Calculated properties

## Rb2HoPuTe4 [P2/m]
r²SCAN+rVV10 shifted to the HSE06 gap results
refractive index at 589 nm nearly normal to the ab plane: 2.41
real part of the refractive index at 589 nm with the electric field 4° off the a axis: 2.73
refractive index for 589 nm light polarised parallel to the b-axis: 2.76

## Zn3BeO4 [Pmn21]
HSE06 results
calculated bandgap energy: 3.5 eV

## tetragonal Nb5 Ta2 Ti1 [#139]
r2SCAN results
size of the Ta NMR quadrupolar coupling CQ: 77.8 MHz
highest Ta NQR frequency: 16.7 MHz

## trigonal Br6 In1 Mn1 Sc1 [#149]
r²SCAN+U+rVV10 results
number of electrons in occupied 4p states per Br atom: 5.5
bromine 4p band centre (filled states only, valence band top at zero): -2.78 eV

## orthorhombic Li2 Mg1 Se4 Si1 [#31]
r2SCAN results
hole effective mass along a: 0.57 m0
effective hole mass along the crystallographic c axis: 3.4 m0
hole eff. mass (b direction): 31 m0

## monoclinic La2 O11 Ti4 [#15]
GW (G₀W₀@r²SCAN) results
calculated bandgap energy: 5.2 eV

## tetragonal Nb1 Pt4 Rh4 [#139]
r2SCAN results
first-neighbor distance r(Rh–Rh): 2.68 Å
nearest-neighbour Nb–Rh distance: 2.70 Å
nearest-neighbour Nb–Pt distance: 2.72 Å

## orthorhombic Fe2 Pd8 Pt1 [#71]
r2SCAN results
mean Bader basin volume V_Bader of Fe: 10.3 Å³
mean Bader basin volume V_Bader of Pd: 16.0 Å³
mean Bader basin volume V_Bader of Pt: 17.1 Å³

## monoclinic Br2 Cu3 O6 Se2 [#12]
r²SCAN+rVV10 results
average volume per atom: 16 Å^3/atom

## trigonal Ba3 N4 O9 Si6 [#143]
r2SCAN results
Bader partial charge averaged over Ba sites: 1.65 e
Bader partial charge averaged over Si sites: 3.26 e
Bader partial charge averaged over O sites: -1.65 e
Bader partial charge averaged over N sites: -2.42 e

## tetragonal Ag1 Cu2 F8 In1 [#82]
r²SCAN shifted to the HSE06 gap results
calculated absorption onset relative to the band gap: 0.07 eV
direct absorption edge (α = 10 μm⁻¹): 2.71 eV
optical absorption coefficient for vertical transitions at a wavelength of 589 nm: 0.00 per μm
η_max of an ideal 0.5 μm thick solar cell (direct transitions only): 8.1 %

## tetragonal Hg1 K2 S4 Ti1 [#82]
r²SCAN+rVV10 results
in-plane (ab) hole effective mass: 2.2 m0
effective hole mass along the crystallographic c axis: 1.7 m0